Calculated properties

rev-vdW-DF2 run on Ga2 S1 Te1 [P3̄m1], +1.6% axial strain along [11̄00] at fixed cross-section finished: strain energy per atom = 1.314 meV/atom, uniaxial stress σ (positive in tension) = 1.219 GPa
EAM (force field) run on Al3 Co1 Cu8 Ti4 [P4/mmm], biaxial ε∥ = +0.8%, (001) plane (remark: doubtful: it relaxed to a cell whose proportions differ from the given one's by over 8%) finished: strain energy per atom = 0.176 meV/atom, average in-plane stress (tensile positive) = 0.240 GPa
MACE-MPA-0+D3(BJ) (machine-learned potential) run on C₈H₁₄O₄ [P1], +1% biaxial strain in (010), no Poisson relaxation (remark: doubtful: it relaxed to a cell whose proportions differ from the given one's by over 8%) finished: strain energy per atom = 0.216 meV/atom, average in-plane stress (tensile positive) = 0.378 GPa
r²SCAN run on LaAu6Si2 [P4/mmm], -1.6% biaxial strain in the (001) plane (remark: doubtful) finished: strain energy per atom = 0.854 meV/atom
PBEsol run on Cr1 N2 W1 [Cm], biaxial ε∥ = -2.25%, (001) plane (remark: doubtful) finished: strain energy per atom = 19.54 meV/atom
PET-OMAD-S (machine-learned potential) run on Ag2 Au1 Ba3 Mg6 Pt3 [Fmm2], biaxial ε∥ = -1.5%, (010) plane finished: strain energy per atom = 2.915 meV/atom, average in-plane stress (tensile positive) = -1.292 GPa
r²SCAN run on Al1 Mn1 [Pm3̄m], -1.5% uniaxial strain parallel to [111] (remark: doubtful) finished: strain energy per atom = 2.601 meV/atom, uniaxial stress σ (positive in tension) = -4.441 GPa
r²SCAN run on Pb1 Pt7 [Fm3̄m], biaxial ε∥ = -1%, (110) plane finished: strain energy per atom = 1.677 meV/atom, average in-plane stress (tensile positive) = -1.692 GPa
r²SCAN run on Mo1 Nb1 W5 [Fmm2], biaxial ε∥ = +2%, (010) plane (remark: doubtful) finished: strain energy per atom = 19.10 meV/atom
MACE-MPA-0+D3(BJ) (machine-learned potential) run on S3 Sb4 Se2 Te1 [P3m1], +0.75% uniaxial strain parallel to [11̄00] finished: strain energy per atom = 0.177 meV/atom, uniaxial stress σ (positive in tension) = 0.285 GPa
r²SCAN run on Ag1 Cu2 Li1 Se4 Zr1 [P4̄2m], applied [001]–[100] shear of +3% finished: strain energy per atom = 0.969 meV/atom, shear stress component = 0.445 GPa
PET-OMat-S (machine-learned potential) run on Ti2Ga [Cmcm], +1.5% shear strain between [001] and [100] finished: strain energy per atom = 0.730 meV/atom, shear stress component = 0.967 GPa
MACE-MPA-0+D3(BJ) (machine-learned potential) run on Ga2 In5 P1 Sb6 [R3m], biaxial ε∥ = -2%, (0001) plane finished: strain energy per atom = 7.352 meV/atom, average in-plane stress (tensile positive) = -1.889 GPa
EAM (force field) run on Ag4 Co1 Cu3 [P3m1], biaxial ε∥ = +1.5%, (101̄0) plane finished: strain energy per atom = 3.163 meV/atom, average in-plane stress (tensile positive) = 2.250 GPa
MACE-MPA-0 (machine-learned potential) run on Ca2RuCoSn4 [Amm2], +1.5% biaxial strain in the (001) plane finished: strain energy per atom = 4.412 meV/atom, average in-plane stress (tensile positive) = 2.102 GPa
r²SCAN run on Mg8SSe7 [P3m1], -4.5% biaxial strain in the (0001) plane finished: strain energy per atom = 30.92 meV/atom, average in-plane stress (tensile positive) = -4.457 GPa